Calculated properties

- freestanding (100)-oriented film of rocksalt ZnO (Fm-3m, 8 cation layers thick), 2×2 slab, coverage of 2 H2O per 36 Å² on each face: r2SCAN+rVV10 (remark: not checked against measurements) energy with respect to bulk wurtzite (P63mc) and gas-phase H2O at 0 K 202.2 meV per cation, parent-phase energy above bulk wurtzite (P63mc) 148.0 meV per cation